Crystal	System	Functional	Remark	Calculated band gap (at the transition state) [eV]
polar orthorhombic (Pca21) ZrO2 with N on 3.12% of the anion sites and compensating vacancies on 1.56% of the O sites	(001) film at +2% biaxial strain, Zr32O61N2 cell, uniform polarization reversal through the tetragonal structure	HSE06 on r²SCAN+rVV10 geometries	the tetragonal structure is distorted	4.61